Relaxed structures from a DFT study of the intrinsic stacking fault on (111) in a random zinc-blende Cd0.75Hg0.25Te alloy

They can include metastable forms and reference structures, such as a clean host or a free molecule. Learned potentials proposed many of the starting structures, and made any amorphous part.

The alloy (54 Cd, 18 Hg and 72 Te atoms), relaxed in r2SCAN:
144
Lattice="13.919 -8.0361 0 0 16.0723 0 -2.3198 1.3394 22.7483" pbc="T T T"
Cd 9.285 -5.357 0.486
Cd 2.32 -1.34 0.489
Cd 6.959 -1.337 0.487
Hg 11.6 -1.338 0.489
Cd 0.002 2.679 0.487
Cd 4.638 2.678 0.485
Cd 9.282 2.679 0.487
Cd 2.32 6.696 0.489
Cd 6.958 6.696 0.486
Cd 11.601 6.696 0.486
Hg 0.002 10.716 0.49
Hg 4.644 10.716 0.495
Te 2.321 -1.335 3.333
Te 6.958 -1.338 3.333
Te 11.597 -1.333 3.34
Te 0.004 2.675 3.331
Te 4.639 2.68 3.332
Te 9.274 2.678 3.332
Te 2.318 6.696 3.333
Te 6.959 6.698 3.333
Te 11.599 6.701 3.332
Te 0 10.712 3.339
Te 4.645 10.712 3.345
Te 9.277 10.713 3.332
Cd 6.965 -4.013 4.28
Hg 11.6 -4.016 4.289
Cd 4.64 0.001 4.28
Cd 9.275 0.001 4.281
Cd 2.318 4.018 4.279
Cd 6.958 4.02 4.28
Hg 11.6 4.018 4.288
Cd 0.002 8.033 4.284
Cd 4.638 8.032 4.279
Cd 9.28 8.037 4.279
Hg 2.32 12.054 4.29
Cd -0.001 16.07 4.281
Te 6.954 -4.013 7.119
Te 11.601 -4.017 7.131
Te 0.009 -0.005 7.119
Te 4.64 0.003 7.121
Te 9.278 0.011 7.12
Te 2.318 4.018 7.12
Te 6.957 4.019 7.12
Te 11.598 4.018 7.135
Te -0.002 8.036 7.123
Te 4.631 8.032 7.118
Te 9.279 8.029 7.117
Te 2.32 12.055 7.137
Cd 4.641 -2.674 8.07
Hg 9.276 -2.675 8.072
Cd 2.321 1.341 8.069
Cd 6.957 1.342 8.07
Cd 11.6 1.337 8.072
Cd 0.004 5.36 8.07
Cd 4.638 5.357 8.065
Cd 9.274 5.356 8.07
Cd 2.32 9.373 8.069
Hg 6.959 9.375 8.067
Hg 11.6 9.371 8.069
Cd -0.001 13.395 8.072
Te 4.641 -2.67 10.909
Te 9.278 -2.68 10.921
Te 2.32 1.338 10.909
Te 6.96 1.34 10.91
Te 11.601 1.337 10.913
Te 4.638 5.35 10.904
Te 9.288 5.35 10.908
Te -0.01 5.351 10.908
Te 2.317 9.378 10.908
Te 6.966 9.374 10.91
Te 11.6 9.372 10.918
Te 0.001 13.391 10.913
Cd 9.282 -5.36 11.857
Cd 6.96 -1.337 11.858
Cd 11.598 -1.339 11.86
Cd 0.003 2.675 11.856
Cd 4.639 2.676 11.858
Cd 9.28 2.675 11.859
Hg 2.318 6.696 11.855
Hg 6.959 6.692 11.856
Cd 11.6 6.695 11.856
Cd 0.001 10.714 11.861
Hg 4.644 10.714 11.856
Cd 2.318 14.731 11.855
Te 9.277 -5.353 14.697
Te 2.326 -1.338 14.694
Te 6.959 -1.337 14.699
Te 11.596 -1.339 14.7
Te -0.002 2.687 14.696
Te 4.637 2.68 14.697
Te 9.278 2.678 14.699
Te 2.317 6.697 14.704
Te 6.954 6.693 14.702
Te 11.6 6.691 14.696
Te -0.008 10.711 14.699
Te 4.644 10.713 14.702
Cd 6.959 -4.016 15.643
Cd 11.596 -4.02 15.647
Hg 0.002 0 15.644
Cd 4.64 0.002 15.645
Cd 9.278 0.001 15.646
Cd 2.32 4.018 15.643
Cd 6.957 4.015 15.643
Cd -0.003 8.035 15.645
Cd 4.638 8.035 15.641
Hg 9.28 8.033 15.648
Hg 2.32 12.053 15.648
Cd 11.597 4.017 15.65
Te 6.966 -4.013 18.481
Te 11.6 -4.017 18.486
Te 0.001 0.001 18.493
Te 4.64 0.011 18.482
Te 9.279 0.001 18.487
Te 2.312 4.014 18.483
Te 6.965 4.016 18.482
Te 11.599 4.018 18.488
Te 0.001 8.036 18.485
Te 4.637 8.041 18.482
Te 9.287 8.034 18.493
Te 2.316 12.052 18.494
Cd 11.603 -6.692 19.437
Hg 4.641 -2.676 19.436
Cd 9.282 -2.676 19.438
Cd 2.321 1.339 19.439
Cd 6.961 1.339 19.437
Cd 11.599 1.339 19.432
Cd -0.001 5.36 19.438
Hg 4.638 5.359 19.433
Cd 9.278 5.355 19.439
Cd 2.32 9.375 19.44
Hg 6.962 9.377 19.437
Cd -0.002 13.394 19.435
Te 11.6 -6.697 22.284
Te 4.647 -2.675 22.288
Te 9.282 -2.684 22.282
Te 2.319 1.339 22.284
Te 6.955 1.342 22.281
Te 11.604 1.337 22.278
Te 0.001 5.358 22.283
Te 4.639 5.356 22.289
Te 9.274 5.361 22.283
Te 2.319 9.37 22.284
Te 6.959 9.375 22.292
Te 0.005 13.398 22.282

The alloy (54 Cd, 18 Hg and 72 Te atoms), relaxed in r2SCAN:
144
Lattice="13.919 -8.0361 0 0 16.0723 0 0 -2.6787 22.7484" pbc="T T T"
Cd 9.281 -5.355 0.487
Cd 2.321 -1.339 0.486
Cd 6.959 -1.337 0.486
Cd 11.601 -1.337 0.488
Hg -0.001 2.679 0.49
Cd 4.637 2.679 0.487
Cd 9.281 2.678 0.485
Hg 2.323 6.7 0.491
Hg 6.963 6.695 0.494
Cd 11.601 6.697 0.486
Cd 0 10.715 0.485
Cd 4.638 10.715 0.49
Te 9.278 -5.356 3.333
Te 13.917 -5.351 3.34
Te 2.324 -1.343 3.331
Te 6.959 -1.339 3.333
Te 11.594 -1.34 3.332
Te 4.639 2.678 3.332
Te 9.279 2.68 3.331
Te 2.32 6.693 3.34
Te 6.966 6.694 3.345
Te 11.597 6.695 3.331
Te 0 10.719 3.331
Te 4.641 10.719 3.334
Cd 6.96 -4.017 4.281
Cd 11.595 -4.018 4.281
Hg 0.001 0.002 4.289
Cd 4.638 0 4.279
Cd 9.279 0.003 4.28
Cd 2.323 4.014 4.284
Cd 6.958 4.013 4.28
Cd 11.6 4.018 4.278
Hg 0.001 8.037 4.288
Hg 4.64 8.035 4.291
Cd 9.286 8.04 4.28
Cd 2.318 12.051 4.281
Te 6.96 -4.016 7.121
Te 11.599 -4.008 7.12
Te 0.002 0.001 7.131
Te 4.638 -0.001 7.12
Te 9.277 0.001 7.12
Te 2.319 4.017 7.123
Te 6.952 4.013 7.118
Te 11.599 4.01 7.116
Te 0 8.036 7.135
Te 4.641 8.036 7.138
Te 9.274 8.04 7.119
Te 2.329 12.048 7.119
Hg 11.597 -6.694 8.072
Cd 4.641 -2.677 8.069
Cd 9.277 -2.677 8.069
Cd 2.324 1.341 8.07
Cd 6.958 1.338 8.066
Cd 11.595 1.338 8.069
Cd 0.001 5.355 8.072
Cd 4.64 5.354 8.07
Hg 9.279 5.357 8.067
Cd 2.319 9.376 8.072
Cd 6.961 9.379 8.071
Hg 0 13.388 8.069
Te 11.597 -6.695 10.921
Te 4.639 -2.677 10.909
Te 9.279 -2.675 10.909
Te 2.309 1.335 10.909
Te 6.956 1.334 10.905
Te 11.606 1.334 10.908
Te 0.001 5.358 10.912
Te 4.635 5.362 10.908
Te 9.284 5.358 10.91
Te 2.32 9.375 10.913
Te 6.96 9.386 10.909
Te -0.001 13.393 10.918
Cd 9.278 -5.352 11.858
Cd 13.917 -5.354 11.86
Cd 2.321 -1.341 11.856
Cd 6.958 -1.34 11.858
Cd 11.598 -1.341 11.858
Hg 4.636 2.68 11.857
Hg 9.277 2.676 11.856
Cd 2.32 6.699 11.861
Hg 6.962 6.698 11.857
Cd 11.601 6.696 11.857
Cd 0 10.715 11.855
Cd 4.637 10.716 11.855
Te 9.28 -5.358 14.699
Te 2.318 -1.334 14.696
Te 6.958 -1.341 14.697
Te 11.6 -1.342 14.697
Te -0.001 2.676 14.701
Te 4.638 2.677 14.706
Te 9.274 2.672 14.702
Te 2.314 6.691 14.698
Te 6.965 6.691 14.703
Te 11.598 6.698 14.697
Te 0.003 10.706 14.695
Te 4.648 10.714 14.694
Cd 13.916 -8.04 15.648
Cd 6.962 -4.019 15.646
Cd 11.599 -4.019 15.645
Cd 4.641 -0.003 15.642
Cd 9.279 -0.006 15.642
Cd 2.318 4.015 15.647
Cd 6.959 4.015 15.643
Hg 11.601 4.012 15.647
Cd 0 8.032 15.649
Hg 4.641 8.034 15.647
Cd 9.279 8.037 15.643
Hg 2.323 12.052 15.643
Te 13.918 -8.035 18.486
Te 6.96 -4.007 18.484
Te 11.6 -4.016 18.485
Te 4.631 -0.003 18.482
Te 9.285 -0.003 18.482
Te 2.32 4.02 18.488
Te 6.957 4.023 18.483
Te 11.607 4.015 18.492
Te 0 8.037 18.487
Te 4.635 8.034 18.493
Te 9.284 8.043 18.481
Te 2.321 12.055 18.492
Cd 11.602 -6.694 19.437
Cd 4.64 -2.678 19.439
Cd 9.281 -2.678 19.439
Cd 2.317 1.343 19.434
Hg 6.958 1.341 19.434
Cd 11.597 1.338 19.439
Cd 0.001 5.358 19.436
Cd 4.641 5.355 19.44
Hg 9.282 5.36 19.437
Cd 2.317 9.378 19.437
Hg 6.959 9.38 19.438
Cd 0.003 13.399 19.435
Te 11.594 -6.692 22.281
Te 4.64 -2.678 22.284
Te 9.279 -2.679 22.283
Te 13.914 -2.675 22.282
Te 2.323 1.339 22.279
Te 6.959 1.335 22.287
Te 11.599 1.34 22.284
Te 4.644 5.362 22.284
Te 9.285 5.362 22.289
Te 2.32 9.376 22.284
Te 6.959 9.377 22.293
Te 0.001 13.388 22.282

The alloy (54 Cd, 18 Hg and 72 Te atoms), relaxed in r2SCAN:
144
Lattice="13.919 -8.0361 0 0 16.0723 0 2.3198 1.3394 22.7486" pbc="T T T"
Cd 13.921 -5.358 0.487
Cd 6.959 -1.337 0.488
Cd 11.599 -1.338 0.487
Cd 4.64 2.678 0.484
Cd 9.28 2.677 0.485
Cd 13.92 2.679 0.487
Hg 2.319 6.697 0.49
Cd 6.956 6.697 0.488
Cd 11.6 6.697 0.486
Hg 4.641 10.719 0.492
Hg 9.285 10.715 0.494
Cd 2.32 14.732 0.486
Te 13.918 -5.359 3.331
Te 6.961 -1.335 3.333
Te 11.599 -1.337 3.332
Te 4.644 2.675 3.33
Te 9.279 2.679 3.332
Te 13.915 2.678 3.331
Te 2.319 6.703 3.34
Te 6.959 6.696 3.334
Te 11.6 6.698 3.332
Te 4.641 10.712 3.341
Te 9.287 10.713 3.345
Te 2.321 14.738 3.331
Cd 11.607 -4.013 4.279
Cd 4.639 -0.002 4.281
Cd 9.281 0.001 4.28
Cd 13.915 0.001 4.281
Hg 2.322 4.02 4.289
Cd 6.959 4.018 4.28
Cd 11.599 4.021 4.279
Cd 4.643 8.032 4.284
Cd 9.279 8.032 4.28
Cd 13.92 8.037 4.278
Hg 2.321 12.055 4.289
Hg 6.961 12.054 4.291
Te 11.595 -4.014 7.118
Te 4.649 -0.005 7.119
Te 9.281 0.003 7.121
Te 13.919 0.011 7.12
Te 2.323 4.02 7.131
Te 6.958 4.017 7.12
Te 11.598 4.02 7.12
Te 4.639 8.036 7.124
Te 9.272 8.032 7.118
Te 13.92 8.029 7.116
Te 2.32 12.055 7.135
Te 6.962 12.055 7.138
Cd 9.282 -2.674 8.071
Hg 13.917 -2.675 8.072
Hg 2.321 1.335 8.069
Cd 6.961 1.341 8.069
Cd 11.598 1.342 8.069
Cd 4.644 5.359 8.07
Cd 9.278 5.357 8.065
Cd 13.915 5.357 8.069
Cd 2.321 9.374 8.072
Cd 6.96 9.373 8.07
Hg 11.6 9.375 8.067
Cd 4.639 13.395 8.072
Te 9.278 -2.67 10.909
Te 13.915 -2.68 10.921
Te 2.318 1.336 10.918
Te 6.957 1.338 10.909
Te 11.597 1.34 10.909
Te 9.274 5.35 10.904
Te 13.924 5.35 10.908
Te 4.627 5.351 10.908
Te 2.319 9.373 10.913
Te 6.954 9.378 10.909
Te 11.602 9.374 10.91
Te 4.639 13.391 10.913
Cd 13.919 -5.36 11.857
Cd 6.955 -1.341 11.856
Cd 11.597 -1.337 11.858
Cd 4.64 2.674 11.856
Cd 9.276 2.676 11.858
Cd 13.917 2.675 11.858
Cd 2.316 6.698 11.86
Hg 6.954 6.695 11.856
Hg 11.596 6.692 11.856
Cd 4.638 10.714 11.861
Hg 9.281 10.714 11.857
Cd 2.318 14.731 11.855
Te 13.919 -5.354 14.697
Te 6.969 -1.337 14.694
Te 11.601 -1.338 14.699
Te 4.64 2.687 14.696
Te 9.279 2.68 14.696
Te 13.92 2.679 14.698
Te 2.319 6.696 14.7
Te 6.959 6.697 14.705
Te 11.596 6.693 14.702
Te 4.635 10.711 14.699
Te 9.286 10.713 14.703
Te 2.324 14.726 14.695
Cd 11.601 -4.016 15.645
Hg 4.644 0 15.644
Cd 9.283 0.002 15.646
Cd 13.92 0.001 15.645
Cd 2.319 4.016 15.646
Cd 6.962 4.018 15.643
Cd 11.599 4.015 15.643
Cd 4.639 8.035 15.646
Cd 9.28 8.035 15.64
Hg 13.922 8.032 15.647
Cd 2.32 12.053 15.649
Hg 6.961 12.054 15.649
Te 11.604 -4.013 18.484
Te 4.639 0.001 18.492
Te 9.28 0.011 18.483
Te 13.918 0.001 18.485
Te 2.319 4.018 18.485
Te 6.951 4.014 18.483
Te 11.604 4.015 18.483
Te 4.639 8.036 18.487
Te 9.275 8.04 18.481
Te 13.926 8.033 18.493
Te 2.318 12.054 18.486
Te 6.954 12.053 18.494
Hg 9.28 -2.676 19.438
Cd 13.92 -2.677 19.438
Cd 2.322 1.343 19.437
Cd 6.96 1.339 19.439
Cd 11.6 1.34 19.44
Cd 4.637 5.36 19.437
Hg 9.277 5.358 19.434
Cd 13.917 5.355 19.439
Cd 2.32 9.374 19.434
Cd 6.957 9.374 19.437
Hg 11.6 9.377 19.437
Cd 4.636 13.395 19.436
Te 9.283 -2.675 22.289
Te 13.927 -2.674 22.282
Te 2.319 1.34 22.284
Te 6.959 1.338 22.284
Te 11.6 1.339 22.284
Te 4.64 5.351 22.281
Te 9.28 5.357 22.289
Te 13.918 5.357 22.284
Te 2.314 9.379 22.28
Te 6.962 9.375 22.282
Te 11.598 9.371 22.29
Te 4.634 13.397 22.283

The alloy (54 Cd, 18 Hg and 72 Te atoms), relaxed in r2SCAN:
144
Lattice="13.919 -8.0361 0 0 16.0723 0 0 -2.6787 22.7484" pbc="T T T"
Cd 11.604 -6.695 0.478
Cd 4.638 -2.677 0.479
Cd 9.281 -2.675 0.478
Hg 13.917 -2.678 0.473
Cd 2.319 1.34 0.475
Cd 6.959 1.338 0.475
Cd 11.597 1.341 0.478
Cd 4.638 5.36 0.478
Cd 9.279 5.355 0.478
Hg 2.319 9.376 0.473
Hg 6.961 9.376 0.478
Cd -0.001 13.396 0.478
Te 11.596 -6.692 3.323
Te 4.64 -2.679 3.324
Te 9.279 -2.677 3.324
Te 2.325 1.344 3.32
Te 6.959 1.339 3.322
Te 11.595 1.342 3.322
Te 0 5.352 3.326
Te 4.64 5.354 3.323
Te 9.278 5.357 3.324
Te 2.32 9.379 3.324
Te 6.965 9.38 3.332
Te 0.001 13.388 3.322
Cd 6.959 -4.013 4.276
Cd 11.597 -4.016 4.275
Hg 0.001 -0.001 4.282
Cd 4.639 -0.001 4.273
Cd 9.28 0.001 4.275
Cd 2.321 4.02 4.276
Cd 6.96 4.018 4.273
Cd 11.598 4.021 4.273
Hg 0.003 8.033 4.278
Hg 4.639 8.038 4.282
Cd 9.284 8.033 4.274
Cd 2.32 12.058 4.276
Te 6.96 -4.017 7.122
Te 11.598 -4.01 7.12
Te 0.001 0 7.13
Te 4.638 -0.001 7.119
Te 9.278 0 7.12
Te 2.318 4.018 7.121
Te 6.954 4.014 7.117
Te 11.6 4.012 7.118
Te 0 8.035 7.132
Te 4.641 8.034 7.135
Te 9.276 8.037 7.119
Te 2.327 12.05 7.12
Hg 11.597 -6.696 8.076
Cd 4.64 -2.677 8.07
Cd 9.278 -2.678 8.07
Cd 2.323 1.341 8.068
Cd 6.959 1.339 8.064
Cd 11.596 1.338 8.069
Cd 0.001 5.354 8.072
Cd 4.64 5.353 8.068
Hg 9.28 5.356 8.074
Cd 2.319 9.375 8.071
Cd 6.961 9.377 8.07
Hg 0 13.39 8.075
Te 11.597 -6.698 10.923
Te 4.639 -2.679 10.91
Te 9.279 -2.678 10.91
Te 2.309 1.333 10.906
Te 6.956 1.331 10.904
Te 11.606 1.332 10.907
Te 0 5.356 10.912
Te 4.635 5.36 10.907
Te 9.284 5.355 10.915
Te 2.32 9.373 10.912
Te 6.959 9.383 10.908
Te 0 13.391 10.922
Cd 9.277 -5.355 11.858
Cd 2.322 -1.342 11.857
Cd 6.958 -1.342 11.858
Cd 11.598 -1.343 11.858
Cd -0.001 2.68 11.86
Hg 4.636 2.678 11.855
Hg 9.278 2.673 11.857
Cd 2.32 6.696 11.859
Hg 6.961 6.696 11.858
Cd 11.601 6.694 11.86
Cd 0 10.712 11.856
Cd 4.637 10.714 11.855
Te 9.28 -5.355 14.699
Te 2.319 -1.329 14.696
Te 6.959 -1.337 14.697
Te 11.599 -1.339 14.698
Te -0.001 2.679 14.7
Te 4.638 2.68 14.704
Te 9.275 2.675 14.703
Te 2.314 6.694 14.697
Te 6.965 6.695 14.703
Te 11.598 6.702 14.7
Te 0.003 10.709 14.695
Te 4.647 10.718 14.693
Cd 13.917 -8.037 15.648
Cd 6.962 -4.016 15.645
Cd 11.599 -4.016 15.645
Cd 4.642 0.001 15.643
Cd 9.279 -0.003 15.644
Cd 2.319 4.018 15.645
Cd 6.959 4.018 15.642
Hg 11.602 4.015 15.648
Cd 0 8.035 15.649
Hg 4.64 8.037 15.648
Cd 9.279 8.039 15.645
Hg 2.323 12.056 15.644
Te 6.96 -4.009 18.483
Te 11.599 -4.018 18.485
Te -0.001 0 18.487
Te 4.633 -0.004 18.483
Te 9.285 -0.004 18.484
Te 2.321 4.017 18.486
Te 6.957 4.021 18.483
Te 11.608 4.013 18.494
Te 0 8.034 18.487
Te 4.635 8.033 18.493
Te 9.282 8.039 18.483
Te 2.321 12.055 18.492
Cd 11.6 -6.695 19.432
Cd 4.641 -2.679 19.434
Cd 9.28 -2.68 19.434
Cd 2.318 1.341 19.431
Hg 6.959 1.34 19.433
Cd 11.598 1.336 19.436
Cd 0.001 5.354 19.429
Cd 4.641 5.357 19.435
Hg 9.282 5.357 19.435
Cd 2.317 9.376 19.43
Hg 6.959 9.378 19.435
Cd 0.003 13.397 19.434
Te 11.59 -6.701 22.27
Te 4.64 -2.677 22.274
Te 9.279 -2.677 22.273
Te 13.912 -2.675 22.269
Te 2.326 1.337 22.27
Te 6.959 1.34 22.282
Te 11.6 1.341 22.275
Te 4.641 5.354 22.273
Te 9.286 5.354 22.281
Te 2.319 9.386 22.27
Te 6.959 9.383 22.281
Te 0.001 13.395 22.276

The alloy (54 Cd, 18 Hg and 72 Te atoms), relaxed in r2SCAN:
144
Lattice="13.919 -8.0361 0 0 16.0723 0 2.3198 1.3394 22.7483" pbc="T T T"
Cd 9.28 -2.677 0.478
Hg 13.915 -2.679 0.472
Cd 2.319 1.34 0.478
Cd 6.959 1.337 0.476
Cd 11.595 1.341 0.479
Cd 4.636 5.356 0.477
Cd 9.278 5.353 0.475
Cd 13.917 5.357 0.477
Hg 2.317 9.376 0.474
Hg 6.959 9.374 0.477
Cd 11.603 9.375 0.481
Cd 4.636 13.392 0.477
Te 9.286 -2.674 3.323
Te 13.917 -2.676 3.325
Te 2.321 1.335 3.323
Te 6.96 1.339 3.322
Te 11.598 1.341 3.323
Te 4.646 5.361 3.322
Te 9.278 5.357 3.323
Te 13.914 5.361 3.322
Te 2.319 9.371 3.326
Te 6.959 9.372 3.331
Te 11.599 9.375 3.325
Te 4.64 13.397 3.322
Cd 11.602 -4.02 4.273
Cd 4.64 0.002 4.276
Cd 9.279 0.003 4.275
Cd 13.917 0.001 4.273
Hg 2.321 4.019 4.282
Cd 6.96 4.016 4.275
Cd 11.598 4.018 4.275
Cd 4.637 8.037 4.277
Cd 9.282 8.036 4.273
Cd 13.919 8.039 4.273
Hg 2.32 12.053 4.28
Hg 6.961 12.055 4.283
Te 11.597 -4.016 7.119
Te 4.648 -0.003 7.12
Te 9.28 0.002 7.12
Te 13.919 0.008 7.119
Te 2.322 4.019 7.131
Te 6.959 4.018 7.12
Te 11.599 4.019 7.12
Te 4.639 8.037 7.123
Te 9.275 8.033 7.118
Te 13.921 8.031 7.118
Te 2.321 12.054 7.133
Te 6.962 12.054 7.134
Cd 9.283 -2.675 8.069
Hg 13.917 -2.676 8.077
Hg 2.321 1.337 8.075
Cd 6.961 1.342 8.07
Cd 11.598 1.341 8.069
Cd 4.644 5.36 8.069
Cd 9.28 5.358 8.065
Cd 13.917 5.357 8.069
Cd 2.321 9.373 8.072
Cd 6.961 9.373 8.068
Hg 11.602 9.376 8.074
Cd 4.64 13.395 8.069
Te 9.28 -2.669 10.907
Te 13.917 -2.678 10.924
Te 2.321 1.338 10.922
Te 6.96 1.34 10.91
Te 11.599 1.341 10.909
Te 4.63 5.352 10.907
Te 9.277 5.351 10.904
Te 13.927 5.351 10.907
Te 2.321 9.375 10.912
Te 6.956 9.379 10.907
Te 11.605 9.375 10.915
Te 4.641 13.392 10.91
Cd 13.921 -5.359 11.86
Cd 6.957 -1.34 11.855
Cd 11.598 -1.336 11.859
Cd 4.643 2.677 11.858
Cd 9.279 2.677 11.858
Cd 13.919 2.676 11.858
Cd 2.319 6.699 11.86
Hg 6.957 6.697 11.855
Hg 11.598 6.692 11.858
Cd 4.64 10.716 11.859
Hg 9.281 10.716 11.857
Cd 2.321 14.731 11.855
Te 13.916 -5.355 14.7
Te 6.966 -1.339 14.693
Te 11.598 -1.339 14.699
Te 4.638 2.686 14.697
Te 9.277 2.678 14.697
Te 13.917 2.677 14.698
Te 2.317 6.695 14.7
Te 6.957 6.696 14.704
Te 11.594 6.691 14.703
Te 4.632 10.71 14.697
Te 9.283 10.711 14.703
Te 2.322 14.725 14.695
Cd 11.597 -4.017 15.645
Hg 4.642 -0.001 15.644
Cd 9.28 0 15.646
Cd 13.918 -0.001 15.645
Cd 2.317 4.015 15.648
Cd 6.96 4.017 15.644
Cd 11.597 4.013 15.644
Cd 4.637 8.034 15.645
Cd 9.278 8.034 15.641
Hg 13.92 8.031 15.648
Cd 2.318 12.051 15.648
Hg 6.959 12.053 15.648
Te 11.603 -4.013 18.484
Te 4.642 0.002 18.493
Te 9.281 0.011 18.484
Te 13.919 0.001 18.485
Te 2.321 4.02 18.487
Te 6.953 4.017 18.484
Te 11.606 4.016 18.483
Te 4.642 8.037 18.486
Te 9.278 8.041 18.483
Te 13.929 8.034 18.493
Te 2.321 12.055 18.486
Te 6.956 12.054 18.493
Hg 9.28 -2.675 19.437
Cd 13.922 -2.676 19.433
Cd 2.324 1.345 19.433
Cd 6.962 1.341 19.435
Cd 11.601 1.341 19.435
Cd 4.638 5.361 19.434
Hg 9.28 5.36 19.432
Cd 13.919 5.356 19.435
Cd 2.322 9.375 19.427
Cd 6.961 9.377 19.433
Hg 11.603 9.377 19.435
Cd 4.637 13.396 19.431
Te 9.278 -2.674 22.283
Te 13.909 -2.685 22.27
Te 2.32 1.339 22.275
Te 6.959 1.339 22.275
Te 11.598 1.34 22.274
Te 4.643 5.354 22.273
Te 9.278 5.356 22.281
Te 13.919 5.358 22.274
Te 2.31 9.379 22.267
Te 6.959 9.37 22.27
Te 11.606 9.371 22.28
Te 4.637 13.402 22.272

The alloy (54 Cd, 18 Hg and 72 Te atoms), relaxed in r2SCAN:
144
Lattice="13.919 -8.0361 0 0 16.0723 0 -2.3198 1.3394 22.7482" pbc="T T T"
Cd 11.605 -6.695 0.48
Cd 4.637 -2.678 0.478
Cd 9.283 -2.676 0.478
Cd 2.32 1.339 0.478
Cd 6.96 1.338 0.476
Cd 11.596 1.342 0.478
Hg -0.002 5.357 0.47
Cd 4.639 5.357 0.478
Cd 9.28 5.353 0.475
Hg 2.319 9.376 0.473
Hg 6.961 9.374 0.481
Cd -0.001 13.392 0.476
Te 4.646 -2.675 3.323
Te 9.278 -2.675 3.323
Te 2.32 1.338 3.323
Te 6.959 1.34 3.322
Te 11.598 1.334 3.321
Te 0.007 5.361 3.324
Te 4.639 5.357 3.323
Te 9.274 5.36 3.322
Te 2.32 9.371 3.325
Te 6.959 9.376 3.336
Te 11.601 9.371 3.324
Te 0.001 13.397 3.321
Cd 6.964 -4.017 4.275
Hg 11.603 -4.017 4.283
Cd 0.001 0.001 4.277
Cd 4.639 0.002 4.274
Cd 9.279 0.002 4.275
Cd 2.322 4.015 4.274
Cd 6.959 4.017 4.275
Hg 11.599 4.018 4.279
Cd -0.001 8.038 4.275
Cd 4.64 8.035 4.273
Cd 9.281 8.039 4.273
Hg 2.321 12.053 4.282
Te 6.956 -4.016 7.12
Te 11.6 -4.017 7.131
Te 0.007 -0.003 7.12
Te 4.639 0.002 7.12
Te 9.278 0.008 7.12
Te 2.318 4.018 7.12
Te 6.958 4.018 7.12
Te 11.599 4.017 7.131
Te -0.002 8.037 7.12
Te 4.634 8.033 7.119
Te 9.28 8.031 7.119
Te 2.321 12.054 7.133
Cd 4.641 -2.675 8.069
Hg 9.276 -2.676 8.077
Cd 2.321 1.341 8.07
Cd 6.957 1.34 8.069
Cd 11.599 1.337 8.07
Cd 0.003 5.361 8.069
Cd 4.639 5.358 8.065
Cd 9.276 5.356 8.069
Cd 2.32 9.373 8.068
Hg 6.961 9.375 8.076
Hg 11.599 9.373 8.076
Cd -0.001 13.394 8.069
Te 4.639 -2.67 10.908
Te 9.276 -2.679 10.924
Te 2.319 1.34 10.909
Te 6.958 1.341 10.909
Te 11.599 1.339 10.911
Te -0.011 5.353 10.907
Te 4.636 5.35 10.904
Te 9.286 5.35 10.907
Te 2.315 9.379 10.907
Te 6.964 9.374 10.916
Te 11.599 9.374 10.923
Te 0 13.392 10.91
Cd 9.281 -5.359 11.86
Cd 6.957 -1.336 11.858
Cd 11.598 -1.337 11.86
Cd 0.002 2.677 11.857
Cd 4.638 2.677 11.858
Cd 9.278 2.675 11.858
Hg 2.317 6.697 11.855
Hg 6.958 6.691 11.858
Cd 11.599 6.695 11.855
Cd -0.001 10.715 11.859
Hg 4.641 10.715 11.858
Cd 2.316 14.732 11.854
Te 9.28 -5.355 14.7
Te 2.329 -1.339 14.693
Te 6.961 -1.339 14.699
Te 11.599 -1.341 14.7
Te 0.001 2.686 14.697
Te 4.64 2.678 14.697
Te 9.281 2.677 14.698
Te 2.32 6.696 14.704
Te 6.957 6.691 14.703
Te 11.603 6.689 14.695
Te -0.005 10.71 14.697
Te 4.647 10.711 14.703
Cd 6.96 -4.017 15.645
Cd 11.599 -4.021 15.648
Hg 0.005 -0.001 15.644
Cd 4.643 0 15.646
Cd 9.28 -0.001 15.645
Cd 2.323 4.017 15.643
Cd 6.96 4.013 15.644
Cd 11.6 4.015 15.648
Cd 0 8.034 15.645
Cd 4.64 8.034 15.642
Hg 9.283 8.031 15.649
Hg 2.321 12.053 15.648
Te 6.961 -4.012 18.484
Te 11.597 -4.015 18.486
Te 0 0.002 18.492
Te 4.638 0.011 18.484
Te 9.277 0.001 18.486
Te 2.311 4.016 18.482
Te 6.964 4.016 18.484
Te 11.597 4.019 18.486
Te 0 8.037 18.485
Te 4.636 8.042 18.483
Te 9.286 8.034 18.494
Te 2.314 12.054 18.493
Cd 11.602 -6.691 19.433
Hg 4.638 -2.675 19.437
Cd 9.28 -2.675 19.434
Cd 2.32 1.342 19.435
Cd 6.959 1.34 19.435
Cd 11.599 1.339 19.426
Cd -0.003 5.361 19.431
Hg 4.638 5.36 19.432
Cd 9.277 5.356 19.436
Cd 2.32 9.377 19.434
Hg 6.961 9.378 19.436
Cd -0.004 13.396 19.431
Te 11.601 -6.697 22.274
Te 4.64 -2.673 22.282
Te 9.272 -2.684 22.272
Te 2.32 1.34 22.274
Te 6.959 1.34 22.274
Te 11.592 1.343 22.266
Te 0.007 5.353 22.27
Te 4.64 5.357 22.28
Te 9.28 5.358 22.275
Te 2.321 9.37 22.272
Te 6.967 9.372 22.281
Te 0 13.402 22.272
